First-principles data

At the r2SCAN+rVV10 level, wurtzite GaN with Li on 8.33% of the cation sites and Hf on 16.7% of the cation sites (stress-free, one quasi-random Ga36Hf8Li4N48 cell) shows a d_mean(Li), bond length of 2.064 Å.